DFT results

La2Pd3Al4Sn intermetallic (No. 115) by r²SCAN => electron occupation of the 3p subshell per aluminum atom 2.1, centre of gravity of the occupied Al 3p states with respect to the Fermi energy -2.65 eV, electron occupation of the 5s subshell per tin atom 1.2, centre of gravity of the occupied Sn 5s states with respect to the Fermi energy -8.15 eV, electron occupation of the 5p subshell per tin atom 2.8, centre of gravity of the occupied Sn 5p states with respect to the Fermi energy -3.49 eV
Au2ZnGa intermetallic (No. 123) by r²SCAN => electron occupation of the 4p subshell per gallium atom 2.4, centre of gravity of the occupied Ga 4p states with respect to the Fermi energy -4.42 eV
V12RuGa3 (Pmmm) by r²SCAN => electron occupation of the 4p subshell per gallium atom 2.7, centre of gravity of the occupied Ga 4p states with respect to the Fermi energy -2.92 eV
SrPdCuSn2 intermetallic (No. 119) by r²SCAN => electron occupation of the 5p subshell per tin atom 3.2, centre of gravity of the occupied Sn 5p states with respect to the Fermi energy -2.63 eV
yttrium nickel phosphide YNi5P2 (No. 71) by r²SCAN => electron occupation of the 4d subshell per yttrium atom 2.3, centre of gravity of the occupied Y 4d states with respect to the Fermi energy -3.18 eV, electron occupation of the 3d subshell per nickel atom 8.8, centre of gravity of the occupied Ni 3d states with respect to the Fermi energy -2.29 eV, electron occupation of the 3p subshell per phosphorus atom 3.8, centre of gravity of the occupied P 3p states with respect to the Fermi energy -5.47 eV
MgAl2GeN4 (No. 121) by r²SCAN => electron occupation of the 2p subshell per nitrogen atom 4.6, DOS-weighted average of E − E_VBM over occupied N 2p states -2.13 eV
TiCu4ZnAl2 intermetallic (No. 123) by r²SCAN => electron occupation of the 3p subshell per aluminum atom 3.0, centre of gravity of the occupied Al 3p states with respect to the Fermi energy -3.61 eV
iron indium oxide FeInO3 (No. 62) by r²SCAN+U => electron occupation of the 3d subshell per iron atom 5.6, DOS-weighted average of E − E_VBM over occupied Fe 3d states -5.68 eV, electron occupation of the 5s subshell per indium atom 0.6, DOS-weighted average of E − E_VBM over occupied In 5s states -5.25 eV, electron occupation of the 5p subshell per indium atom 0.7, DOS-weighted average of E − E_VBM over occupied In 5p states -3.65 eV
titanium zinc carbide Ti4ZnC3 (No. 194) by r²SCAN => electron occupation of the 3d subshell per titanium atom 2.8, centre of gravity of the occupied Ti 3d states with respect to the Fermi energy -2.68 eV, electron occupation of the 3d subshell per zinc atom 10, centre of gravity of the occupied Zn 3d states with respect to the Fermi energy -6.79 eV, electron occupation of the 2p subshell per carbon atom 3.4, centre of gravity of the occupied C 2p states with respect to the Fermi energy -3.27 eV
RbSr2SbO5 (No. 71) by r²SCAN => electron occupation of the 4p subshell per rubidium atom 6.0, DOS-weighted average of E − E_VBM over occupied Rb 4p states -9.44 eV, electron occupation of the 5s subshell per antimony atom 0.7, DOS-weighted average of E − E_VBM over occupied Sb 5s states -7.53 eV, electron occupation of the 5p subshell per antimony atom 1.1, DOS-weighted average of E − E_VBM over occupied Sb 5p states -4.02 eV
pyrochlore Lu2Ge2O7 (Fd-3m) by r²SCAN => electron occupation of the 5d subshell per lutetium atom 1.1, DOS-weighted average of E − E_VBM over occupied Lu 5d states -3.02 eV, electron occupation of the 4f subshell per lutetium atom 14, DOS-weighted average of E − E_VBM over occupied Lu 4f states -1.94 eV, electron occupation of the 4s subshell per germanium atom 0.6, DOS-weighted average of E − E_VBM over occupied Ge 4s states -7.44 eV
Cs2TiTe2S (No. 12) by r²SCAN+rVV10 => electron occupation of the 5p subshell per cesium atom 6.0, DOS-weighted average of E − E_VBM over occupied Cs 5p states -7.98 eV, electron occupation of the 3d subshell per titanium atom 2.7, DOS-weighted average of E − E_VBM over occupied Ti 3d states -1.78 eV, electron occupation of the 5s subshell per tellurium atom 1.8, DOS-weighted average of E − E_VBM over occupied Te 5s states -9.59 eV
C8H8Br2O (No. 4) by r²SCAN+rVV10 => electron occupation of the 4p subshell per bromine atom 5.0, DOS-weighted average of E − E_VBM over occupied Br 4p states -2.72 eV
bismuth scandium chromium oxide Bi3ScCr2O12 (No. 15) by r²SCAN => electron occupation of the 3d subshell per chromium atom 3.9, DOS-weighted average of E − E_VBM over occupied Cr 3d states -4.16 eV, electron occupation of the 2p subshell per oxygen atom 4.8, DOS-weighted average of E − E_VBM over occupied O 2p states -2.54 eV
chromium oxide Cr3O8 (No. 12) by r²SCAN+U+rVV10 => electron occupation of the 3d subshell per chromium atom 3.9, DOS-weighted average of E − E_VBM over occupied Cr 3d states -3.84 eV, electron occupation of the 2p subshell per oxygen atom 4.6, DOS-weighted average of E − E_VBM over occupied O 2p states -2.75 eV
rubidium potassium rhodium fluoride RbK2Rh3F12 (No. 166) by r²SCAN => electron occupation of the 4p subshell per rubidium atom 6.0, DOS-weighted average of E − E_VBM over occupied Rb 4p states -8.55 eV, electron occupation of the 3p subshell per potassium atom 6.0, DOS-weighted average of E − E_VBM over occupied K 3p states -11.90 eV, electron occupation of the 4d subshell per rhodium atom 7.1, DOS-weighted average of E − E_VBM over occupied Rh 4d states -2.07 eV